{"formula": "Ag2 Co7 Cu1", "sg": "Amm2", "xc": "optPBE-vdW", "remark": "doubtful: it includes the strain energy of another functional's geometry", "excess enthalpy over a mechanical mixture of Amm2 Co7Ag3 and Amm2 Co7Cu3 [meV atom⁻¹]": -16.94}